DFT results

[ωB97M-V//PBE0-D3(BJ)] the gas-phase reaction Bi(NiPr2)3 → BiH(NiPr2)2 + iPrN=CMe2 (remark: not checked against measurements): enthalpy of activation at 298 K (one step) = 186.5 kJ/mol, ΔG‡ (298 K, 1 bar), one step = 186 kJ/mol, ΔG‡ (500 K, 1 bar), one step = 186 kJ/mol, ΔG‡ (700 K, 1 bar), one step = 187 kJ/mol
[PBE0-D3(BJ)] gas-phase reaction PMe3 + H2O → PMe2(OH) + CH4 (remark: not checked against measurements; the barrier from the reactants' complex may be much higher): single-step enthalpy of the transition state relative to separated reactants at 298 K = 286.2 kJ/mol, ΔS_act at 298 K, 1 bar (one step, reactants at infinite separation) = -135 J/(mol K)